Calculated properties

Crystal  Space group  Method  Calculated E_g [eV]
KNiRhCl6  P312  HSE06  3.64